Computed values

La2TaN3O(100) slab (Immm), slab thickness = 9.9 Å by DFT-HSE06 → theoretical lowest direct band-gap energy E_dir 1.754 eV
HfTiS2Se2 (C2/m) by SCAN+rVV10 → theoretical lowest direct band-gap energy E_dir 0.191 eV
Pb5S3Te2 (R-3m) by DFT-HSE06 → theoretical lowest direct band-gap energy E_dir 0.849 eV, directionally averaged hole effective mass (harmonic mean) 0.173 mₑ
InP, (110) film, about 10 Å thick by DFT-PBEsol → theoretical lowest direct band-gap energy E_dir 1.113 eV
Pb4CdS5(001) slab (I4/m), slab thickness = 5.9 Å by DFT-HSE06 → theoretical lowest direct band-gap energy E_dir 2.491 eV
LaAuS2 (C2/m), (010) surface, 6.9 Å film by r²SCAN+D3(BJ) → theoretical lowest direct band-gap energy E_dir 1.718 eV
Sn4GeS5Se5 (Cm), nanosheet, 2 layers thick by HSE06+D3 → theoretical lowest direct band-gap energy E_dir 1.302 eV
Cd3Zn2S2Te3(11-20) slab (R3m), slab thickness = 4.3 Å by DFT-HSE06 → theoretical lowest direct band-gap energy E_dir 3.059 eV
BeZn3S4 (I-42m) by r²SCAN+rVV10 → theoretical lowest direct band-gap energy E_dir 3.376 eV
Ag2TeI4 (I4/m) by DFT-HSE06 → theoretical lowest direct band-gap energy E_dir 2.405 eV
α-B (R-3m), (10-11) surface, 4.0 Å film by DFT-HSE06 → theoretical lowest direct band-gap energy E_dir 0.740 eV; vs measured: B (amorphous): smallest direct gap 2.08 eV (298 K, onset of direct absorption, tentative assignment, 0.37 um film, optical absorption)
InAlAsSb (Pmn21), (100) surface, 19.5 Å film by DFT-r2SCAN → theoretical lowest direct band-gap energy E_dir 1.246 eV